## LaIBr (P21/m)
rVV10+SOC results
electronic DOS in a window of about ±0.2 eV centered on the Fermi energy: 0.757 states/eV per atom

## HgMgSe2 (Pmmn)
LDA (VWN) results
electronic DOS in a window of about ±0.2 eV centered on the Fermi energy: 0.220 states/eV per atom

## Hg4SnSe2Te3 (R3m)
DFT (LDA) results
electronic DOS in a window of about ±0.2 eV centered on the Fermi energy: 0.275 states/eV per atom

## NiIr7 (I4/mmm)
LAK results
electronic DOS in a window of about ±0.2 eV centered on the Fermi energy: 1.128 states/eV per atom

## α′-Ag3In, +3.6% uniaxial strain along [111]
DFT-r2SCAN results
electronic DOS in a window of about ±0.2 eV centered on the Fermi energy: 0.290 states/eV per atom
average electron speed at the Fermi level: 12.74 10⁵ m/s
strain energy Es: 7.418 meV atom⁻¹
axial stress under uniaxial loading (tensile positive): 3.201 GPa

## PdInSn (P4mm), at 4 GPa
SCAN results
remark: doubtful
electronic DOS in a window of about ±0.2 eV centered on the Fermi energy: 0.414 states/eV per atom

## Ir3AlCu2 (P4mm)
DFT-r2SCAN results
electronic DOS in a window of about ±0.2 eV centered on the Fermi energy: 0.737 states/eV per atom

## Nb5Se4 (I4/m), +3% biaxial strain in the (110) plane
GFN1-xTB (tight binding) results
electronic DOS in a window of about ±0.2 eV centered on the Fermi energy: 1.731 states/eV per atom

## CrB-type VB, -4.5% uniaxial strain along [010]
r²SCAN+rVV10 results
electronic DOS in a window of about ±0.2 eV centered on the Fermi energy: 0.271 states/eV per atom
average electron speed at the Fermi level: 3.804 10⁵ m/s

## Ti2Ag3 (P4/nmm)
DFT (LDA) results
electronic DOS in a window of about ±0.2 eV centered on the Fermi energy: 0.635 states/eV per atom
spin polarization ratio near the Fermi energy: 4.39 %
largest single-site spin moment (m_max): 0.429 μB

## La2GaAl4Si (Amm2)
DFT-HSE06 results
remark: doubtful
electronic DOS in a window of about ±0.2 eV centered on the Fermi energy: 0.193 states/eV per atom

## Pt2ZnGe2 (P-3m1)
DFT (LDA) results
electronic DOS in a window of about ±0.2 eV centered on the Fermi energy: 0.439 states/eV per atom

## W2Ru5Ni (Amm2)
DFT-PBEsol results
electronic DOS in a window of about ±0.2 eV centered on the Fermi energy: 0.680 states/eV per atom
VRH shear modulus G: 174.4 GPa
polycrystalline Young's modulus (Hill): 444.8 GPa
Poisson's ratio (Voigt–Reuss–Hill average): 0.276
speed of sound (longitudinal, polycrystalline): 6.271 km s⁻¹
transverse sound velocity vt of the polycrystalline aggregate: 3.491 km s⁻¹

## AgCu2In5 (Cm)
SOGGA results
electronic DOS in a window of about ±0.2 eV centered on the Fermi energy: 0.338 states/eV per atom

## NpAsTe (P4/nmm), +3% uniaxial strain along [001], other dimensions held
DFT-PBEsol results
electronic DOS in a window of about ±0.2 eV centered on the Fermi energy: 2.615 states/eV per atom
spin polarization ratio near the Fermi energy: 92.88 %
largest single-site spin moment (m_max): 3.446 μB
strain energy Es: 6.443 meV atom⁻¹
axial stress under uniaxial loading (tensile positive): 2.832 GPa

## FeB-type ZrGe, -0.75% biaxial strain in the (001) plane
DFT-PBEsol results
electronic DOS in a window of about ±0.2 eV centered on the Fermi energy: 0.232 states/eV per atom
strain energy Es: 2.016 meV atom⁻¹
direction-averaged in-plane stress σip (positive for tension): -2.182 GPa

## Hf2PdSi2 (C2/m)
r²SCAN+rVV10 results
electronic DOS in a window of about ±0.2 eV centered on the Fermi energy: 0.373 states/eV per atom

## MgTi2C (R-3m)
DFT-PBEsol results
electronic DOS in a window of about ±0.2 eV centered on the Fermi energy: 0.553 states/eV per atom
average electron speed at the Fermi level: 2.558 10⁵ m/s

## HfFe3PtNi (Pmm2), at 2.5 GPa
DFT (LDA) results
electronic DOS in a window of about ±0.2 eV centered on the Fermi energy: 1.169 states/eV per atom
spin polarization ratio near the Fermi energy: -47.70 %
largest single-site spin moment (m_max): 2.385 μB

## CTe2 (Cmce), at 3 GPa
TASK results
electronic DOS in a window of about ±0.2 eV centered on the Fermi energy: 0.064 states/eV per atom

## Ta8Mo (I4/mmm)
DFT (LDA) results
electronic DOS in a window of about ±0.2 eV centered on the Fermi energy: 1.160 states/eV per atom

## Pb7Bi2 (P-31m)
DFT-HSE06 results
remark: doubtful: the k-mesh, or the interpolation on it, may be too coarse
electronic DOS in a window of about ±0.2 eV centered on the Fermi energy: 0.543 states/eV per atom

## Ta3Zn (Pm-3n), on the lattice of Ta3Au
DFT-HSE06 results
remark: doubtful
electronic DOS in a window of about ±0.2 eV centered on the Fermi energy: 0.826 states/eV per atom

## Ti4InN2S (P-6m2), +2.4% biaxial strain in the (11-20) plane
r²SCAN+SOC results
electronic DOS in a window of about ±0.2 eV centered on the Fermi energy: 0.541 states/eV per atom

## Zr4SiN5 (R-3m)
LAK results
remark: doubtful
electronic DOS in a window of about ±0.2 eV centered on the Fermi energy: 0.356 states/eV per atom

## MnRh2Pt6 (C2/m)
BLYP results
remark: not the ground state
electronic DOS in a window of about ±0.2 eV centered on the Fermi energy: 1.348 states/eV per atom
spin polarization ratio near the Fermi energy: 26.88 %
largest single-site spin moment (m_max): 3.544 μB

## BaAg2Ge2 (I4/mmm)
DFT-PBEsol results
electronic DOS in a window of about ±0.2 eV centered on the Fermi energy: 0.356 states/eV per atom

## Rb2PdPtO4 (Amm2)
DFT-PBEsol results
electronic DOS in a window of about ±0.2 eV centered on the Fermi energy: 0.774 states/eV per atom

## BaCuZn3 (Pm-3m), on the lattice of BaPtZn3
DFT-HSE06 results
electronic DOS in a window of about ±0.2 eV centered on the Fermi energy: 0.521 states/eV per atom
VRH shear modulus G: 20.32 GPa
polycrystalline Young's modulus (Hill): 50.89 GPa
elastic constant C11: 96.33 GPa
elastic constant C12: 3.22 GPa
elastic constant C44: 10.77 GPa

## Mn2Fe3Pd2 (I4mm)
DFT-PBEsol results
remark: doubtful
electronic DOS in a window of about ±0.2 eV centered on the Fermi energy: 1.049 states/eV per atom
spin polarization ratio near the Fermi energy: 35.42 %

## CsCl-type TiRu, -1.5% uniaxial strain along [111]
TPSS results
electronic DOS in a window of about ±0.2 eV centered on the Fermi energy: 0.263 states/eV per atom
average electron speed at the Fermi level: 6.881 10⁵ m/s
strain energy Es: 2.898 meV atom⁻¹
axial stress under uniaxial loading (tensile positive): -4.035 GPa

## Ta3Ir4Co (P4/mmm)
PBEsol+SOC results
electronic DOS in a window of about ±0.2 eV centered on the Fermi energy: 0.966 states/eV per atom
largest single-site spin moment (m_max): 1.827 μB
magnitude of the largest atomic orbital magnetic moment: 0.062 μB